[HISS] oxygen-vacancy–nitrogen complex near the amorphous SiO₂/amorphous InGaZnO₄ interface (model no. 2), 0.5 Å into the amorphous SiO2 from interface 2 (remark: one site in one model; a metastable level in HSE06; includes a wider rearrangement of the stack; the same calculation in HSE06 missed its lab check): trap energy ET − EV for the +2/+1 transition, with respect to the a-InGaZnO₄ valence band = 2.88 eV